Compound  System  Method  Remark  Result
bare molybdenum (110) substrate  band of the antisymmetric Si-C stretch of CH3 bonded to Mo and Si (one mode per cell) at the reacting site before the step Cl* + SiMe3* → SiMe3Cl (earlier: SiMe3Cl dissociates at its bond to Cl), 1.1 nm² cell  rev-vdW-DF2  not checked against measurements  IR intensity per cell with the field normal to the surface 0.0 km/mol
alpha-cristobalite SiO$_{2}$ (101) surface carrying 4.9 × 10¹⁴ single silanols/cm²  band of the rock of CH3 bonded to C (mixed with the Si-O stretch of O bonded to Mo and Si; Mo-O stretch of O bonded to Mo and Si; the lower in wavenumber of 2 such; one mode per cell) at the reacting site after the step O-MoCl4* + AlEt3 → O-MoEtCl3* + AlEt2Cl (earlier: MoCl5 binds at O-H and loses Cl as HCl), 1.6 nm² cell  r2SCAN+rVV10  not checked against measurements; the product may have lower forms  IR intensity per cell with the field normal to the surface 210 km/mol
hydroxylated monoclinic HfO2(-111), with 2.3 terminal OH and 2.3 bridging OH per nm²  band of the O-H stretch of hydrogen-bonded OH bonded to two Hf (2 modes per cell) at the reacting site before the step O-H* + Si2Cl6 → O-Si(SiCl3)Cl2* + HCl (SiCl3 = trichlorosilyl), 1.3 nm² cell  DFT-PBEsol  not checked against measurements; rough, from few k-points  infrared intensity per cell, sum of the two in-plane polarizations 5000 km/mol
bare Ru(0001)  band of the umbrella of CH3 bonded to N (mixed with the antisymmetric deformation of CH3 bonded to N; 7 modes per cell) at the reacting site after the step Ti(NMe2)4 → Ti(NMe2)3* + NMe2*, 1.0 nm² cell  rev-vdW-DF2  not checked against measurements; the product may have lower forms  IR intensity per cell with the field normal to the surface 2.3 km/mol
amorphous Si$_{3}$N$_{4}$ with surface NH$_{2}$ (4.3 nm⁻²) and NH (4.3 nm⁻²)  band of the antisymmetric deformation of CH3 bonded to N (12 modes per cell) at the reacting site after the step N-H* + Hf(NMe2)4 → N-Hf(NMe2)3* + HNMe2, 1.2 nm² cell  rev-vdW-DF2  not checked against measurements; one small patch, and a learned potential made the glass; the product may have lower forms  IR intensity per cell with the field normal to the surface 15 km/mol
H-saturated Si$_{0.5}$Ge$_{0.5}$(100)-(2×1) with one H per dimerized surface atom  band of the N-C stretch of CH3 bonded to N (mixed with the C-C stretch of CH3 bonded to C; 3 modes per cell) at the reacting site after the step Si-H* + Hf(NEtMe)4 → Si-Hf(NEtMe)3* + HNEtMe, 1.2 nm² cell  DFT-PBEsol  not checked against measurements; one random arrangement of the alloy; the product may have lower forms  IR intensity per cell with the field normal to the surface 11 km/mol
amorphous InGaZnO4 with 6.9 OH per nm²  band of the bend of OH bonded to Ga and In (one mode per cell) at the reacting site before the step O-HfCl3* + H2O → O-HfCl2(OH)* + HCl (earlier: HfCl4 binds at O-H and loses Cl as HCl), 1.2 nm² cell  DFT-PBEsol  not checked against measurements; one small patch, and a learned potential made the glass; other bonds also changed, which the equation doesn't show; rough, from few k-points  infrared intensity per cell, sum of the two in-plane polarizations 150 km/mol
bare copper (100) substrate  band of the rock of CH3 bonded to N (the 3rd highest in wavenumber of 4 such; one mode per cell) at the reacting site after the step SiMe3(NMe2) → SiMe3* + NMe2*, 1.0 nm² cell  rev-vdW-DF2  not checked against measurements; the product may have lower forms  IR intensity per cell with the field normal to the surface 0.0 km/mol